Crystal, Case, Method, Remark, Result
MoOCl4 adsorbed on Si-terminated Mo3Si(110) precovered with 3.0 N(CH3)2 per nm², 1.35 nm² cell, r2SCAN+rVV10//rev-vdW-DF2, the same calculation in rev-vdW-DF2 missed its lab check on clean surfaces, "E_ad (negative = bound) -3.45 eV; E_ads − E_ads(clean surface), positive if weaker 0.22 eV"
amorphous indium gallium oxide with an atomic In:Ga ratio of 1:5, nearest metal to an H on metal at interstitial H (charge -1), r2SCAN ΔSCF, not checked against measurements; a learned potential made the glass; some sites include a lasting rearrangement of the glass; most sites probably have a lower form, 1σ of the Ga 2p CLS (N = 29 sites with Ga as that atom) 0.24 eV
the gas-phase dissociation MoCl5(SH) → MoCl4(SH) + Cl, -, CCSD(T)//ωB97X-D3(BJ), not checked against measurements; some of this molecule's thresholds have a large triples correction, BDE at 0 K 1.14 eV
SiO2 on Si0.75Ge0.25(001) strained to Si, "interstitial H (charge -1; 8.7 Å into the Si0.75Ge0.25 from the interface; nearest its centre are H at 0.0 Å, Si at 1.7 Å and Si at 2.4 Å) in a stack", PBEsol on HSE06 geometries, atoms' shifts narrowly missed their lab check; one small model of the interface; the alloy is an ordered stand-in, "defect-induced Si 2p core-level binding-energy shift without final-state effects, for an individual atom 1.7 Å from the defect centre -0.48 eV; defect-induced Si 2p core-level binding-energy shift without final-state effects, for an individual atom 2.4 Å from the defect centre -0.35 eV; defect-induced Si 2p core-level binding-energy shift without final-state effects, for an individual atom 2.5 Å from the defect centre -0.29 eV; defect-induced Ge 2p core-level binding-energy shift without final-state effects, for an individual atom 2.5 Å from the defect centre -0.32 eV; initial-state ΔBE(Si 2p) due to the defect (avg. of 2 atoms, 2.6 Å from defect center) -0.42 eV; defect-induced Si 2p core-level binding-energy shift without final-state effects, for an individual atom 2.7 Å from the defect centre -0.36 eV"